We ran MS-B86bl on a Cd-on-Cu substitution (CdCu) in CaNi3CuB [P6/mmm] (on 1 of 6 sublattice sites) and found that its DOS near EF (about ±0.4 eV) is 0.380 states/eV per atom. We ran HSE06 hybrid DFT on a neutral vanadium monovacancy (v_V) (next to 4 Cr and 4 Mo) in V4MoCr3 [Pmmm] (32-atom cell, chemical potentials of the pure elements) (remark: doubtful: it includes the strain energy of another functional's geometry) and found that its formation enthalpy is 3.84 eV. When Sr2Zn4AlSn3 [P-4m2] is calculated with GGA-PBEsol (remark: doubtful), the DOS near EF (about ±0.4 eV) is 0.224 states/eV per atom. We ran r2SCAN meta-GGA on TiCoNi6 [P4/mmm] and found that its DOS near EF (about ±0.4 eV) is 0.819 states/eV per atom, its spin polarisation in the vicinity of the Fermi level is -67.76 % and its largest atomic spin magnetic moment is 2.164 Bohr magnetons. We ran rVV10 on a Te-on-I substitution (TeI) in LaFBrI [R3m] (on 1 of 7 sublattice sites) and found that its ΔE_sub is 2.58 eV. When In substituting for Cd in MgCd2ZnO4 [C2/m] (1 in 8) is calculated with PET-OMat-S (machine-learned potential), the ΔE_sub is -0.24 eV. When a Cd-on-Tl substitution (CdTl) in Tl2ReCl6 [Fm-3m] (on 1 of 8 sublattice sites) is calculated with r2SCAN meta-GGA (remark: not the ground state; doubtful: the cell's symmetry or starting geometry may have kept it from a lower structure), the theoretical largest energy gap near the Fermi level is 0.987 eV and the theoretical E_LUMO − E_HOMO is 0.987 eV. When Te substituting for S in CaAg2GaS4 [I-42m] (1 in 16) is calculated with HSE06 hybrid DFT, the ΔE_sub is 0.46 eV. When La3CoC4 [P-1] is calculated with PBEsol+DMFT, the maximum long-time d-shell magnetic moment in the paramagnetic phase is 0.045 Bohr magnetons, the maximum equal-time d-shell moment is 1.406 Bohr magnetons and the mass enhancement m*/m is 1.048. We ran HSE06+D3 on Nb2Mo2O11 [R-3m] and found that its theoretical minimum direct energy gap is 3.620 eV. We ran HSE06 hybrid DFT on a neutral Zn vacancy in La6RhZn2 [P-62m] (27-atom cell, from the pure elements) (remark: doubtful: it includes the strain energy of another functional's geometry) and found that its formation enthalpy is 1.09 eV. When ScNb2B4(1 0 0) surface [Immm] (7.8 Å thick) is calculated with HISS, the theoretical band gap Eg is 0.00 eV. We ran HSE06 hybrid DFT on the (010) surface of BiVO4 [Pbcn] (11.9 Å film) and found that its valence band maximum below the vacuum level is 8.37 eV. When a neutral Ta antisite on the Rh site (TaRh) in ordered Ta2.5Nb0.5Rh [P-4m2] (32-site supercell) is calculated with r2SCAN meta-GGA, the DOS near EF (about ±0.4 eV) is 0.639 states/eV per atom. When a Sc-on-Pd substitution (ScPd) in L12 PdCu3 [Pm-3m] (on 1 of 8 sublattice sites) is calculated with r2SCAN meta-GGA, the lattice parameter a is 3.689 Å, the avg. dopant–NN distance (12 neighbors) is 2.646 Å and the ΔV_atom/V_atom is 1.429 %. When a Ca-on-Zr substitution (CaZr) (8-fold site) in Mn5Si3-type Zr5Si3 [P63/mcm] (5% Ca doping) is calculated with HSE06 hybrid DFT, the DOS near EF (about ±0.4 eV) is 0.384 states/eV per atom.